Simulation summary

PbVO3 (P4mm), N substituting for O (1-fold site), 4.17% N by r²SCAN => lattice constant a 3.781 Å, lattice constant c 4.742 Å, mean distance from the doped site to its nearest neighbour 1.625 Å, change in volume per atom -0.830 %
Ga8N5P3 (P3m1), As substituting for N (site 1 of 5), 1 in 15 by r²SCAN => lattice constant a 3.467 Å, lattice constant c 22.73 Å, mean distance from the doped site to its 4 nearest neighbours 2.385 Å, change in volume per atom 2.854 %
TiMoS3Te (P3m1) by r2SCAN+D3(BJ) => lattice constant a 3.323 Å, lattice constant c 25.31 Å
Ca3Mg2In2, (001) film, about 10 Å thick (on the ordered crystal's own axes) by GGA-PBEsol => lattice constant a 3.717 Å, lattice constant b 5.017 Å, mean distance to the nearest neighbour 3.108 Å, height between the outermost atoms 8.322 Å
CaP2O4H4 (C2/c) by r2SCAN+D3(BJ) => lattice constant a 14.85 Å, lattice constant b 5.675 Å, lattice constant c 6.506 Å
gamma′-TiCo3, Mg dopant on a Ti site, 1 in 8 by GGA-PBEsol (remark: doubtful: the cells may be in different spin or electronic states, so their differences needn't come from the stated change) => lattice constant a 3.558 Å, change in volume per atom 2.557 %
Mg3AuZn2 (P4/mmm) by r²SCAN => lattice constant a 3.284 Å, lattice constant c 9.637 Å
lutetium fluoride (Pm-3m), Cl dopant on a F site, 1 in 24 by r²SCAN => lattice constant a 4.224 Å, mean distance from the doped site to its 2 nearest neighbours 2.582 Å, change in volume per atom -2.925 %
BaIrP (Cmce) by r²SCAN => lattice constant a 10.01 Å, lattice constant b 7.712 Å, lattice constant c 7.708 Å, density 8.053 g/cm³, mean distance to the nearest neighbour 2.618 Å, shortest distance between two atoms 2.236 Å
Ca4LaY3Te7S (Cm), far pair by r²SCAN => lattice constant a 15.15 Å, lattice constant b 8.762 Å, lattice constant c 15.35 Å, shortest distance between the two S atoms 7.617 Å
TaWRu2Co4 (P4mm) by r²SCAN => lattice constant a 3.693 Å, lattice constant c 7.335 Å, density 13.32 g/cm³, mean distance to the nearest neighbour 2.549 Å, mean distance from Ta to its 12 nearest neighbours 2.626 Å
zinc germanate (R-3) by r²SCAN => lattice constant a 14.25 Å, lattice constant c 9.515 Å, density 4.777 g/cm³, mean distance to the nearest neighbour 1.807 Å, mean distance from Zn to its 4 nearest neighbours 1.951 Å [experiment: a = 14.19, c = 9.46 Å (R-3), density 4.82 g/cm³ (hexagonal)]
Ti6Ga2N (P4/mmm), Si dopant on a Ga site, 1 in 8 by r²SCAN => lattice constant a 4.089 Å, lattice constant c 7.922 Å, mean distance from the doped site to its 12 nearest neighbours 2.787 Å, change in volume per atom -0.448 %
Pt3Al (Pm-3m), Pd substituting for Al, 25% Pd by r²SCAN => lattice constant a 3.902 Å, mean distance from the doped site to its 12 nearest neighbours 2.781 Å, change in volume per atom 0.945 %
IrCoGa2 (P4/mmm), Rh dopant on a Co site, 1 in 8 by GGA-PBEsol => lattice constant a 2.956 Å, lattice constant c 5.845 Å, mean distance from the doped site to its 8 nearest neighbours 2.538 Å, change in volume per atom 1.054 %
ZrCuSi (Pnma) by r²SCAN => lattice constant a 6.507 Å, lattice constant b 3.925 Å, lattice constant c 7.249 Å
CdZn5SeTe5 (P3m1), I substituting for Se, 1 in 4 by r²SCAN => lattice constant a 4.328 Å, lattice constant c 21.52 Å, mean distance from the doped site to its 4 nearest neighbours 3.101 Å, change in volume per atom 1.528 %
KCuF3 (Pm-3m), Al substituting for Cu, 1 in 7 by r²SCAN => lattice constant a 4.013 Å, mean distance from the doped site to its 6 nearest neighbours 1.809 Å, change in volume per atom 1.035 %
NbIrIn (P-62m) by r²SCAN => lattice constant a 7.750 Å, lattice constant c 2.979 Å, density 12.86 g/cm³, mean distance to the nearest neighbour 2.778 Å, shortest distance between two atoms 2.726 Å
V4Mo5 (C2/m) by r²SCAN => lattice constant a 9.326 Å, lattice constant b 4.306 Å, lattice constant c 7.974 Å
CdHg2Zn2Se5 (Cm), Al dopant on a Zn site (site 1 of 2), 1 in 6 by r²SCAN => lattice constant a 7.296 Å, lattice constant b 4.217 Å, lattice constant c 17.66 Å, mean distance from the doped site to its 4 nearest neighbours 2.463 Å, change in volume per atom 1.269 %
V3Sn (P4/mmm), Pb substituting for Sn, 1 in 8 by r²SCAN => lattice constant a 4.137 Å, lattice constant c 3.537 Å, mean distance from the doped site to its 12 nearest neighbours 2.808 Å, change in volume per atom 0.491 %
YScN2 (R3m) by r²SCAN => lattice constant a 3.326 Å, lattice constant c 65.15 Å
Sc3Ga2Al3P8 (Cmm2) by r²SCAN => lattice constant a 7.915 Å, lattice constant b 7.919 Å, lattice constant c 11.48 Å
SrSe2 (C2/c), Bi dopant on a Se site, 1 in 16 by r²SCAN => lattice constant a 9.851 Å, lattice constant b 4.703 Å, lattice constant c 9.256 Å, mean distance from the doped site to its nearest neighbour 2.699 Å, change in volume per atom 1.880 %
InB4P5 (Cm) by r²SCAN => lattice constant a 5.871 Å, lattice constant b 17.18 Å, lattice constant c 3.341 Å
TaIrZn2 (F-43m), Cu dopant on a Zn site (next to 4 Ir and 4 Zn), 1 in 16 by r²SCAN => lattice constant a 6.176 Å, mean distance from the doped site to its 8 nearest neighbours 2.654 Å, change in volume per atom -0.276 %
scheelite-type rubidium perrhenate, Tc dopant on a Re site, 1 in 8 by r²SCAN => lattice constant a 5.884 Å, lattice constant c 13.01 Å, mean distance from the doped site to its 4 nearest neighbours 1.715 Å, change in volume per atom -0.062 %
TiVMo2N4 (P3m1) by r²SCAN => lattice constant a 2.835 Å, lattice constant c 11.01 Å, density 7.516 g/cm³, mean distance to the nearest neighbour 2.114 Å, shortest distance between two atoms 2.066 Å
hexagonal GST-147, Lu dopant on a Sb site (site 1 of 2), 1 in 12 by r2SCAN+rVV10 => lattice constant a 4.274 Å, lattice constant c 24.07 Å, mean distance from the doped site to its 6 nearest neighbours 3.037 Å, change in volume per atom 0.902 %
Ta7Mo (R-3m) by r²SCAN => lattice constant a 4.632 Å, lattice constant c 22.84 Å
nickel monosilicide (C2/m) by r²SCAN => lattice constant a 7.871 Å, lattice constant b 2.968 Å, lattice constant c 5.655 Å, density 6.022 g/cm³, mean distance to the nearest neighbour 2.279 Å, β of the conventional cell 133.6 ° [experiment: NiSi (Pnma): density 5.927 g/cm³ (X-ray)]